Simulation summary

formula & system & method & remark & result \\
\hline
unsupported 6-cation-layer (100) slab cleaved from ferroelectric o-Hf0.5Zr0.5O2 (Pca21) & polar axis c, Hf and Zr in alternate planes, with 3 H2O taken up on each face per 26 Å² cell & one-shot HSE06 on r2SCAN+rVV10 orbitals and geometries & not checked against measurements; some molecules are loosely bound and turn easily; sensitive to the arrangement of H; the k-mesh can miss a band edge & IE (positive polar face) 6.16 eV; IP on the negative side of the polarization 7.46 eV; E_ea (positively polarised face) 0.65 eV; EA (negative polar face) 1.95 eV; calculated bandgap (counting any surface states) 5.51 eV \\
a free-standing (211) film of 5 cation layers cut from antipolar orthorhombic (Pbca) HfO2 & indexed on a 10.0 × 5.2 × 5.0 Å cell, at +1.5% biaxial strain, bare & one-shot HSE06 on r2SCAN+rVV10 orbitals and geometries & this method missed its lab check; the k-mesh can miss a band edge & bulk-referenced ionization potential (average of the two surfaces) 8.21 eV \\
unsupported 8-cation-layer (010) slab cleaved from ferroelectric o-ZrO2 (Pca21) & polar axis c, bare & r2SCAN+rVV10 & not checked against measurements; the k-mesh can miss a band edge & energy from the valence band maximum to the vacuum level (average of both surfaces) 7.38 eV; E_vac − E_CBM averaged over both faces 3.26 eV; calculated bandgap (counting any surface states) 4.12 eV \\